Calculated properties

Calculations on the loss of CF2 from F3Si–CF3 with B3LYP-D4 (Psi4) yield a ΔE_rxn of 0.541 eV.